Fe₃Co₂Pt [P3̄m1, trigonal] by MACE-MPA-0 (machine-learned potential) → lowest optical phonon frequency at Γ (imaginary shown as negative) 118.6 cm^-1
HfNb₂O₆ [P3̄m1, trigonal] by MACE-MPA-0 (machine-learned potential) → lowest optical phonon frequency at Γ (imaginary shown as negative) 78.60 cm^-1
Ge₃C₅ [P4̄3m, cubic] by DFT-PBEsol → lowest optical phonon frequency at Γ (imaginary shown as negative) 223.5 cm^-1, direction-averaged optical dielectric constant 8.428, n_∞ (orientational average) 2.903, extraordinary minus ordinary refractive index 0.000
ordered Sc₀.₅Ga₀.₁₂₅Al₀.₃₇₅N [Pm, monoclinic] by PET-OMAD-S (machine-learned potential) → lowest optical phonon frequency at Γ (imaginary shown as negative) 107.4 cm^-1
α-PbO2-type stannic oxide [Pbcn, orthorhombic] by DFT (LDA) → lowest optical phonon frequency at Γ (imaginary shown as negative) 138.8 cm^-1, direction-averaged optical dielectric constant 4.593, n_∞ (orientational average) 2.143 [experiment: SnO2 (P42/mnm): electronic permittivity = 4.1 (approximate value); SnO2 (tetragonal, P42/mnm): refractive index = 1.997 (293 K)]
cubic Na3SbSe4 [I-43m] by MACE-MPA-0 (machine-learned potential) → lowest optical phonon frequency at Γ (imaginary shown as negative) 57.65 cm^-1
CsCl-type LiHg [Pm-3m], +1.5% uniaxial strain along [110] by PET-OMat-S (machine-learned potential) → lowest optical phonon frequency at Γ (imaginary shown as negative) 229.7 cm^-1
B2 PdAl [Pm3̄m, cubic], (110) biaxial strain, ε = +1% by MEAM (force field) → lowest optical phonon frequency at Γ (imaginary shown as negative) 239.8 cm^-1
ordered CdS₀.₃₇₅Se₀.₆₂₅ [C2/m, monoclinic] by PET-MAD-S 1.6 (machine-learned potential) → lowest optical phonon frequency at Γ (imaginary shown as negative) 40.35 cm^-1
Mg2CdCaTe4 [Cm] by SevenNet-0 (machine-learned potential) → lowest optical phonon frequency at Γ (imaginary shown as negative) 28.92 cm^-1
ordered Sc₀.₆Al₀.₄N [C2/m, monoclinic] by DFT-PBE → lowest optical phonon frequency at Γ (imaginary shown as negative) 88.99 cm^-1, direction-averaged optical dielectric constant 8.612
Na₄MnSiF₁₂ [R3̄m, rhombohedral] by MACE-MPA-0 (machine-learned potential) → lowest optical phonon frequency at Γ (imaginary shown as negative) -114.8 cm^-1
rock-salt YN [Fm-3m], -1.6% uniaxial strain along [110] by PET-OMat-S+D3(BJ) (machine-learned potential) → lowest optical phonon frequency at Γ (imaginary shown as negative) 163.8 cm^-1
CoIr₂Si₆ [P3̄m1, trigonal] by MACE-MPA-0 (machine-learned potential) → lowest optical phonon frequency at Γ (imaginary shown as negative) 56.71 cm^-1
ordered Sn₀.₃Ge₀.₃Si₀.₄ [Imm2, orthorhombic] by DFT (LDA) → lowest optical phonon frequency at Γ (imaginary shown as negative) 44.71 cm^-1
wurtzite InP [P63mc], -2% biaxial strain in the (0001) plane by DFT-PBEsol → lowest optical phonon frequency at Γ (imaginary shown as negative) 48.51 cm^-1
fluorite cadmium(II) fluoride [Fm3̄m, cubic], in the CaF₂ lattice by DFT (r2SCAN) → lowest optical phonon frequency at Γ (imaginary shown as negative) 205.6 cm^-1, direction-averaged optical dielectric constant 2.646, n_∞ (orientational average) 1.627, extraordinary minus ordinary refractive index 0.000 [experiment: unstrained CdF2 (Fm-3m): refractive index = 1.56 (at 589 nm, 298 K); unstrained CdF2 (fluorite, Fm-3m): electronic permittivity = 2.4]
trimanganese tetroxide (Mn₃O₄) [Fd3̄m, cubic] by CHGNet 0.3.0 (machine-learned potential) → lowest optical phonon frequency at Γ (imaginary shown as negative) -451.2 cm^-1
NiAl7 [I4/mmm] by DFT (LDA) → lowest optical phonon frequency at Γ (imaginary shown as negative) 82.20 cm^-1
ordered Si₀.₅Ge₀.₅ [Pmma, orthorhombic], (010) biaxial strain, ε = -1% by GFN1-xTB (tight binding) → lowest optical phonon frequency at Γ (imaginary shown as negative) 78.88 cm^-1
LaTiAl₂O₆ [I4̄2m, tetragonal] by MACE-MPA-0 (machine-learned potential) → lowest optical phonon frequency at Γ (imaginary shown as negative) -238.4 cm^-1
ZnTiCO [R3m, rhombohedral], (101̄0) biaxial strain, ε = +0.5% by PET-OMat-S (machine-learned potential) → lowest optical phonon frequency at Γ (imaginary shown as negative) 132.4 cm^-1
GeSiO4 [Cmmm], +1.5% uniaxial strain along [100] by DFT-PBEsol → lowest optical phonon frequency at Γ (imaginary shown as negative) 186.0 cm^-1, direction-averaged optical dielectric constant 3.900
Pd₃Au₅ [P4mm, tetragonal] by EAM (force field) → lowest optical phonon frequency at Γ (imaginary shown as negative) 34.96 cm^-1